DFT results

## Hf5N4 (R-3m), C substituting for N (site 2 of 2), 1 in 16
DFT-r2SCAN results
remark: doubtful
substitution energy: 1.07 eV

## ZrMoCN (P3), neutral Mo-on-Zr antisite (3-fold site), 36-atom cell, from the pure elements
MS1 results
remark: doubtful: it includes the strain energy of another functional's geometry
defect formation energy: 1.03 eV

## ScZrAl (#107)
r²SCAN+SOC results
density of states within about 0.2 eV of the Fermi level: 0.706 states/eV per atom
mean Fermi velocity: 3.615 10⁵ m/s

## MnCo5Zn2 (I4/mmm), (100) surface, 10.0 Å film
DFT-r2SCAN results
work function: 4.71 eV